First-principles data

r2SCAN meta-GGA gives Na2AuCoO4 (Pm, No. 6) ((100) plane strained biaxially by +2%) a computed band gap of 1.5 eV.